ScBrI2 (C2/m) | PET-OMAD-S+D3(BJ) (machine-learned potential) | bulk modulus B: 24 GPa